First-principles data

* Lu-Ag-In compound LuAg$_2$In (space group #225): r2SCAN formation enthalpy -0.4 eV/atom
* Li$_2$MgSiSe$_4$ (space group #82): r2SCAN electron effective mass m* 0.71 mₑ
* half-Heusler TaRhSn: PBEsol0 calculated electronic band gap 2.4 eV
* Zr-In compound Zr$_3$In (space group #223): HSE06 D(E) averaged from about 0.2 eV below to about 0.2 eV above E$_F$ 0.918 states/eV per atom